{"compound": "4H-SiC(11-20) with 11.2 F per nm² adsorbed onto the initially bare surface", "system": "removal of one surface atom as SiF3(g), 1.07 nm² cell", "method": "HSE06//r2SCAN+rVV10", "remark": "not checked against measurements; a rebuilt layer, which a real surface needn't reach; an upper bound", "ΔE_removal at the most favorable site found, with any ligands drawn from the surface [eV]": 3.58}
{"compound": "fluorinated w-ZnO(10-10), 11.9 F nm⁻²", "system": "surface Zn atom (bonded to 2 F and 2 O, and to Cl of the adsorbate; 1.3 Å below the adsorbate-free surface's top heavy atom) beside reacted TiCl4 (split into Cl3Ti (on F, O and Zn) and Cl (on Zn)), coverage 0.75 per nm²", "method": "r2SCAN ΔSCF on r2SCAN+rVV10 geometries", "remark": "its lab check passed, but had no case like this; the surface is metastable, as it has a lower form; other products may be lower", "Zn 2p3/2 BE shift from the substrate signal [eV]": 0.67, "Zn 2p3/2 core-level shift excluding final-state screening, relative to the same line of the substrate [eV]": 0.09, "Zn 2p3/2 core-level shift from the substrate line (final-state part only) [eV]": 0.58}
{"compound": "Si", "system": "nickel interstitial defect neighboring sulfur at a substitutional site, charge +1, spin 1/2, about C1 symmetry, nucleus: Si with 4 Si at 2.34 to 2.36 Å, 7.01 Å from the atom with the most spin", "method": "DD-PBE0 on HSE06 geometries", "atomic spin population (Voronoi partitioning) [electrons]": 0.009}
{"compound": "hydroxylated monoclinic ZrO2(-111), with 4.5 bridging OH per nm²", "system": "C atom (in C6H16HfN2; bonded to 2 H, N and C; one of 2 alike) of the adsorbed product of the step O-H* + O-Hf(NEtMe)3* → (O)2Hf(NEtMe)2* + HNEtMe (earlier: Hf(NEtMe)4 binds at O-H and loses NEtMe as HNEtMe), coverage 0.75 per nm²", "method": "r2SCAN ΔSCF on r2SCAN+rVV10 geometries", "remark": "not checked against measurements; the product may have lower forms", "C 1s BE shift from C with 2 H, N and C as bonded neighbors in TEMAH vapor [eV]": -0.79, "initial-state part of the C 1s binding-energy shift relative to C bonded to 2 H, N and C in gaseous Hf(NEtMe)4 [eV]": 0.06, "final-state (screening) contribution to the C 1s core-level shift relative to C bonded to 2 H, N and C in gaseous Hf(NEtMe)4 [eV]": -0.85}
{"compound": "amorphous In-Ga-Zn-O (In:Ga:Zn = 1:3:2)", "system": "Ga atom (bonded to 5 O; 2.69 Å from the defect) at interstitial H (charge -1; as a hydroxyl; nearest metals Ga at 2.4 Å, Ga at 2.7 Å, Ga at 2.7 Å, In at 2.7 Å and In at 2.8 Å)", "method": "LAK on r2SCAN geometries", "remark": "such values missed their lab check; a learned potential made the glass; metals trap two of the electrons, and in HSE06 such forms are almost never as stable as charge +1", "C_Q(⁷¹Ga) [MHz]": -14.3}
{"compound": "TiSi2", "space_group": "Cmcm, orthorhombic", "system": "platinum diffusion by exchange with a vacancy, on Si's site, paired with a vacancy of Si, axes a < c < b", "method": "optB86b-vdW on r2SCAN geometries", "remark": "not checked against measurements", "solute–vacancy binding energy (positive = attractive) [eV]": -0.18}
{"compound": "GaN", "system": "iron replacing gallium neighboring calcium replacing gallium, charge +1, spin 5/2, about Cs symmetry, nucleus: Ga with 4 N at 1.92 to 1.97 Å, 5.29 Å from the atom with the most spin", "method": "PBEsol on HSE06 geometries", "remark": "the ground state is unsure; not a gapped ground state in this method; the isotropic part lacks core polarization", "isotropic hf interaction constant a of ⁶⁹Ga [MHz]": -10.7, "⁶⁹Ga anisotropic hyperfine parameter b (A∥ = a + 2b) [MHz]": 0.59}
{"compound": "ordered Hf0.5Zr0.5O2", "space_group": "P-1, triclinic", "system": "iron replacing zirconium, an ordered alloy, in the growth that favours it most, with chemical potentials relative to the elements of -2.59 eV for Fe and -9.04 eV for Zr", "method": "r2SCAN with HSE06 band edges", "remark": "a lower state may be missing; not checked against measurements", "energy of formation for net charge +4 with the electron chemical potential at the VBM [eV]": 1.11}
{"compound": "amorphous In-Zn-O with In:Zn = 5:1", "system": "O atom (bonded to 3 In and 1 Zn; 3.82 Å from the defect) at interstitial H (charge +1; as a hydroxyl; nearest metals Zn at 2.5 Å, In at 2.6 Å, In at 2.7 Å, In at 2.9 Å and In at 3.1 Å)", "method": "DFT-r2SCAN", "remark": "not checked against measurements; a learned potential made the glass; without the cell's charged background, about 0.2 eV higher per unit of positive charge; with the core hole its sign may differ", "O 1s XPS binding energy shift (initial-state approximation) referenced to the mean of all O sites in the defect-free film [eV]": 0.32, "initial-state O 1s core-level binding energy shift relative to the same atom in the defect-free structure [eV]": 0.02}
{"compound": "Ni-doped Σ27(115)[1-10] STGB in fcc Cu", "system": "substituting on the most compressed Cu site, one solute atom per 1.00 nm²", "method": "DFT-r2SCAN", "remark": "this method missed its lab check", "ΔE_seg (bulk Cu substitutional reference, negative = exothermic segregation) [eV]": -0.03}
{"compound": "gaseous WHF4", "system": "name: tetrafluorohydridotungsten", "method": "binary-encounter-Bethe (BEB) theory on G0W0 levels//ωB97X-D3(BJ)", "remark": "not checked against measurements", "total electron-impact ionization cross section at the peak [Å²]": 9.40, "peak position of the electron-impact ionization cross section [eV]": 108}
{"compound": "TiSi2O6 in the amorphous state", "system": "one H2O molecule, at one cell's lowest site, centred 2.32 Å from the nearest atom of the undisturbed glass, closest contact H to O 1.58 Å", "method": "r2SCAN on r2SCAN+rVV10 geometries", "remark": "not checked against measurements; a learned potential made the glass", "E_sol (vs. free gas, < 0 if bound) [eV]": -0.90}
{"compound": "aqueous HF2⁻ attack on the Si-H bond in Si(CH3)3-H as a cluster model of hydrogen-rich SiC or SiCO", "system": "3 further explicit waters, etchant at 1 mol/L, direct path with no adduct", "method": "ωB97M-V/SMD//B3LYP-D4", "remark": "this method missed its lab check", "electronic energy of the entrance-channel complex relative to the separated-reactant asymptote [kJ/mol]": -22.0, "electronic energy of the transition state relative to the separated reactants (Si-F forms, Si-H breaks and H transfer) [kJ/mol]": 53.8, "electronic energy change from the isolated reactants to the product complex [kJ/mol]": -85.2}
{"compound": "Cl adsorbed on the Si-terminated (112) surface of tetragonal WSi2 with 16.9 preadsorbed F atoms per nm²", "system": "1.24 nm² cell", "method": "RPBE//rev-vdW-DF2", "remark": "the same calculation in rev-vdW-DF2 missed its lab check on clean surfaces; the surface itself rearranges; the layer rearranges into a higher form than its reference, and a lower one may exist; the layer has a lower arrangement that the search missed; may include a further rebuilding of the surface", "E_ads (negative if bound) [eV]": -2.10, "coverage-induced change in adsorption energy from the clean surface (positive if weaker) [eV]": 1.39}
{"compound": "Ge", "system": "nitrogen at a substitutional site neighboring indium at a substitutional site, at the measured lattice, charge -1, spin 1/2, about C3v symmetry", "method": "DD-PBE0 on HSE06 geometries", "remark": "the cell is far too small for this state; sensitive to the k-mesh", "N↑ − N↓ summed over all Ge atoms [electrons]": 0.93, "N↑ − N↓ summed over all In atoms [electrons]": 0.02, "N↑ − N↓ summed over all N atoms [electrons]": 0.05}
{"compound": "reaction SiH3CH3* → CH3* + SiH3* on Si-terminated NbSi2(10-12) precovered with 7.8 CH3 per nm²", "system": "1.53 nm² cell", "method": "rev-vdW-DF2", "remark": "this method missed its lab check on clean surfaces' barriers; the surface itself rearranges; the layer rearranges into a higher form than its reference, and a lower one may exist; the barrier may be far too high, as the path may not begin at the reactant's lowest pose; may include a further rebuilding of the surface; only an estimate, as no saddle converged", "Ea,rev (from separately adsorbed products) [eV]": 1.04}
{"compound": "Rh(CH2CHCH2)3 adsorbed on the Rh(111) surface precovered with 3.8 × 10^14 I atoms/cm²", "system": "1.57 nm² cell", "method": "rev-vdW-DF2", "remark": "this method missed its lab check on clean surfaces", "E_ads (negative if bound) [eV]": -1.10}
{"compound": "a 4-atom Ru cluster on hydroxylated monoclinic HfO2(-111), with 2.3 terminal OH and 2.3 bridging OH per nm²", "system": "lowest form found, unreacted with the surface", "method": "r2SCAN+rVV10", "remark": "this method missed its lab check; the intact adatom is only metastable; rests on an intact structure that is metastable against reacting with the surface", "binding energy per atom relative to isolated adatoms (positive = bound) [eV]": 1.07, "E_detach (one atom to an isolated adatom) [eV]": 1.92}
{"compound": "hexagonal BN", "system": "carbon replacing nitrogen neighboring boron on the nitrogen site, at the measured lattice, charge 0, spin 1/2, about C1 symmetry, nucleus: N with 3 B at 1.47 to 1.48 Å, 2.76 Å from the atom with the most spin", "method": "PBEsol on HSE06 geometries", "a_iso(¹⁴N) [MHz]": 1.33, "¹⁴N anisotropic hyperfine constant b (A∥ = a + 2b) [MHz]": 1.08, "atomic spin population (Voronoi partitioning) [electrons]": 0.019}
{"compound": "amorphous In-Ga-Zn-O (In:Ga:Zn = 10:1:1)", "system": "In atom (bonded to 5 O; 2.56 Å from the defect) at interstitial H (charge -1; as a hydroxyl; nearest metals Ga at 2.4 Å, In at 2.6 Å, In at 2.7 Å, In at 2.7 Å and In at 3.2 Å)", "method": "LAK on r2SCAN geometries", "remark": "such values missed their lab check, which had only other elements; a learned potential made the glass; metals trap two of the electrons, and in HSE06 such forms are almost never as stable as charge +1; includes a lasting rearrangement of the glass", "nuclear quadrupole interaction constant C_Q(¹¹⁵In) [MHz]": 200}
{"compound": "reaction IrO(MeCp)* → Ir(MeCp)* + O* on Ir(100)", "method": "rev-vdW-DF2", "remark": "this method puts whole depositions too far uphill; an adsorbate's ring lies on the surface, and has nearly left its metal", "reaction energy with each species adsorbed separately [eV]": -0.34}
{"compound": "gas-phase ligand-exchange intermediate (reactants YCl3 + SiH2Cl2, products YHCl2 + SiHCl3)", "system": "singlet, with both the old and the new bonds", "method": "ωB97X-D3(BJ)", "Si–Cl separation for the bond created by the reaction [angstrom]": 2.21, "Mayer bond order of the Si–Cl bond formed in the reaction": 0.83}
{"compound": "rhombohedral Sb2Te3", "space_group": "R-3m, rhombohedral", "system": "lithium replacing antimony, with the pure elements as reservoirs", "method": "r2SCAN+rVV10 with HSE06 band edges", "remark": "an unsure finite-size correction; not checked against measurements", "formation energy with the Fermi level at midgap [eV]": -1.74, "thermodynamically stable charge state at EF = E_VBM + Eg/2 [e]": -2}
{"compound": "Si3Ge (P-4m2) with a substitutional Te concentration of 3.8×10²⁰/cm³ (3.12% of Ge lattice sites)", "system": "ordered alloy, periodic array of neutral dopants, at the undoped r2SCAN lattice, no spin-orbit coupling", "method": "HSE06 on r2SCAN geometries", "remark": "this method missed its lab check; the mass is rough, as the band is strongly mixed; the sampled k-points may miss some valleys", "conduction-electron optical mass m_opt [m_e]": 0.440, "bare plasma energy [eV]": 1.54}
{"compound": "B1 ZrN", "system": "titanium replacing zirconium", "method": "DFT-PBEsol", "remark": "not checked against measurements", "isotropic elastic dipole (positive for lattice expansion) [eV]": -7.3}
{"compound": "one Ne atom on free-standing monolayer 1H-MoS2 with a vacancy of one Mo and all its six S neighbours", "method": "transition-state theory on rev-vdW-DF2 on r2SCAN+rVV10 geometries", "remark": "not checked against measurements; the empty opening is metastable; rough, by a factor of ten or more; no tunnelling", "log10(rate/s⁻¹) for single-pore barrier crossing from the gas (p = 1 bar, T = 25 °C)": -0.4, "log10(rate/s⁻¹) for single-pore barrier crossing from the gas (p = 1 bar, T = 400 °C)": 3.7}
{"compound": "free-standing (111) slab of polar orthorhombic (Pca21) HfO2 with 6 cation layers", "system": "polar axis c, with 1 × (OH⁻ added on the positive face and H⁺ added on the negative face), doped with 2 Al for Hf and 1 O vacancy per 45 Å² cell, dopants in the middle layers", "method": "LDA on r2SCAN+rVV10 geometries", "remark": "not checked against measurements; the doped film is only metastable", "dissolution energy of α-Al₂O₃ in the host, with monoclinic HfO2 expelled [eV per Al]": 1.402}
{"compound": "gaseous NiF(iPr-amd)", "system": "name: (N,N'-diisopropylacetamidinato)fluoronickel", "method": "binary-encounter-Bethe (BEB) theory on Hartree-Fock orbitals with an ωB97M-V threshold", "remark": "not checked against measurements", "total ionisation cross section σ_ion for 8 eV electrons [Å²]": 0.0223, "total ionisation cross section σ_ion for 10 eV electrons [Å²]": 0.385, "total ionisation cross section σ_ion for 12 eV electrons [Å²]": 0.761, "total ionisation cross section σ_ion for 15 eV electrons [Å²]": 2.27, "total ionisation cross section σ_ion for 20 eV electrons [Å²]": 7.32, "total ionisation cross section σ_ion for 30 eV electrons [Å²]": 15.6}
{"compound": "interstitial O atom close to the interface between SiO2 and 4H-SiC(11-20)", "system": "1.1 Å into the 4H-SiC from interface 2, bonded to 2 Si at charge 0, bonded to 2 Si at charge -2, Fermi level at the VBM of 4H-SiC, against O2 molecules", "method": "DFT-HSE06", "remark": "one site in one model; its rebonding leaves an atom further out short of a bond; its depth differs with its charge; not checked against measurements", "E_f (q = -1) [eV]": 2.30}
{"compound": "gaseous SiH2(NiPr2)", "system": "name: (diisopropylamido)dihydridosilicon", "method": "binary-encounter-Bethe (BEB) theory on G0W0 levels//ωB97X-D3(BJ)", "remark": "not checked against measurements", "total ionisation cross section σ_ion for 8 eV electrons [Å²]": 0.159, "total ionisation cross section σ_ion for 10 eV electrons [Å²]": 0.628, "total ionisation cross section σ_ion for 12 eV electrons [Å²]": 1.28, "total ionisation cross section σ_ion for 15 eV electrons [Å²]": 3.69, "total ionisation cross section σ_ion for 20 eV electrons [Å²]": 9.27, "total ionisation cross section σ_ion for 30 eV electrons [Å²]": 17.2}
{"compound": "TaSi2", "space_group": "P6222, hexagonal", "system": "tin interstitial defect", "method": "optB86b-vdW on r2SCAN geometries", "remark": "not checked against measurements; it pushes an atom of Si off its site", "heat of solution of Sn from bulk tin [eV]": 5.46}
{"compound": "anatase TiO2 with 1 Al for Ti and 1 P for Ti in 16 formula units", "system": "lowest arrangement found, stress-free, space group P1, the ideal anatase cell's axes a ≤ b", "method": "DFT-PBEsol", "remark": "not checked against measurements; the cell is polar, so this may be a frozen ferroelectric's response; includes local shifts around the defects", "ionic polarization P_ion (nominal charges) [μC/cm²]": 10.5}